DFT results

Calculations on Y4PO4I (C2/m) with r2SCAN+rVV10 yield a conduction-band effective mass of 1.69 m₀.

Calculations on ZrSiC2 (P63mc) with GGA-PBEsol yield a conduction-band effective mass of 0.22 m₀.